formula, system, method, remark, result
a-SiO2 slab with a surface OH concentration of 4.1 per nm², "reaction O-H* + O-Zr(OH)3* → (O)2Zr(OH)2* + H2O (condensation; following O-H* + ZrCl4 → O-ZrCl3* + HCl and then O-ZrCl3* + H2O → O-ZrCl2(OH)* + HCl and then O-ZrCl2(OH)* + H2O → O-ZrCl(OH)2* + HCl and then O-ZrCl(OH)2* + H2O → O-Zr(OH)3* + HCl; the grafted Zr is bonded to one O and one OH of the surface), 1.45 nm² supercell", r2SCAN+rVV10, may be largely strain; one patch of a glass that a learned potential made, "E_HOMO − E_vac of the slab after the reaction step with any gaseous product removed -7.77 eV; lowest unoccupied eigenvalue of the final-state slab (E_vac = 0, any gas-phase product removed) -1.75 eV; Δμ_z per cell (z outward, surface after the step minus surface before, any gaseous product removed) 0.18 e Å"
"Si(111), with one H on each top Si atom", "etch step (*Si)GeBr3 + HBr(g) → *SiH + GeBr4(g) (HBr breaking the last Ge-Si back bond), 1.15 nm² cell", r2SCAN+rVV10, "its k-points omit Γ, so the gap may be too wide", "E_HOMO (slab, before reaction, vs. vacuum) -5.66 eV; E_LUMO − E_vac of the slab before reaction -4.23 eV; vacuum-referenced energy of the slab's highest occupied state after reaction and desorption of any volatile product -5.05 eV; lowest unoccupied eigenvalue of the reacted slab, referenced to the vacuum level, with no gas-phase products present -3.62 eV"